Computed values

crystal  space group  case  method  remark  result
F-covered Al(110) at a coverage of 26.7 F atoms/nm², starting from the clean surface  -  0.90 nm² surface cell  RPBE//r2SCAN+rVV10  a rebuilt layer, which a real surface needn't reach; r2SCAN+rVV10 missed its lab check on level shifts  work function 3.15 eV; change in work function from the unmodified surface -0.87 eV
inward migration of H at the Si-terminated t-WSi2(112) surface  -  1.2 × 10¹⁴ H atoms/cm², migration from the most favorable site no deeper than 2.15 Å to the most favorable one 2.15–4.3 Å deep  RPBE on rescaled rev-vdW-DF2 geometries  not checked against measurements  overall barrier (without zero-point energy) 0.38 eV
ZnGaInO4  P2/m  Co_Ga defect, cation-ordered cell, minimum-energy defect configuration for every charge state  DFT-r2SCAN  the spin is unsure; the supercell may bias an open shell's anisotropy; not checked against measurements  lowest principal value of the elastic dipole (positive if it expands the crystal) (charge +1, Fermi level at the valence band top) -0.9 eV; middle principal value of the elastic dipole (positive if it expands the crystal) (charge +1, Fermi level at the valence band top) -0.8 eV; highest principal value of the elastic dipole (positive if it expands the crystal) (charge +1, Fermi level at the valence band top) 0.7 eV
gas-phase dissociative electron attachment e⁻ + EtOH → CH2CH2OH + H⁻  -  parent molecule: ethanol  ωB97M-V//ωB97X-D3(BJ)  not checked against measurements  thermochemical threshold energy at 0 K 3.55 eV
one Kr atom on free-standing graphene with a ten-atom hole (two fused rings) whose 8 rim atoms each carry one H  -  -  r2SCAN+rVV10  r2SCAN+rVV10 missed its lab check on the few such cases measured  energy relative to the free gas (at the transition state for passing through) 0.43 eV; adsorption energy (in its physisorption well, negative if bound) -0.148 eV; barrier to pass through the sheet from its physisorption well 0.57 eV
gas-phase dissociative electron attachment e⁻ + Mo(NtBu)2Cl2 → Mo(NtBu)Cl2⁻ + NtBu  -  -  r2SCAN-D4//ωB97X-D3(BJ)  not checked against measurements; a ground state's spin is unsure  thermochemical threshold energy at 0 K 3.11 eV
amorphous indium gallium oxide with an atomic In:Ga ratio of 1:5  -  Ga atom (neighbours O at 1.82, 1.84, 1.86 and 1.91 Å; nearest metal Ga at 3.05 Å; 3.73 Å from the defect) at an O vacancy (charge +1; the missing O was bonded to 1 In and 2 Ga; nearest metals Ga at 1.6 Å, Ga at 1.7 Å, In at 2.6 Å, Ga at 3.3 Å and In at 3.7 Å)  HSE06 on r2SCAN geometries  not checked against measurements; a learned potential made the glass; this method's Ga and In couplings were 30 to 70% too small in two measured radicals; the isotropic part lacks core polarization; this form is never the stable one in HSE06  isotropic ⁶⁹Ga hyperfine coupling 64.0 MHz; principal ⁶⁹Ga hyperfine value (smallest in size) 60.2 MHz; principal ⁶⁹Ga hyperfine value (middle in size) 60.7 MHz; principal ⁶⁹Ga hyperfine value (largest in size) 71.1 MHz
GeSi3  P-4m2  Co on Si's site, an ordered alloy, on the 1c site with 4 Si neighbours at a mean 2.36 Å  DD-RSH-CAM  less sure for a partly filled d or f shell; this method missed its lab check  transition level above valence band (0/-1) 0.37 eV; transition level below conduction band (0/-1) 0.53 eV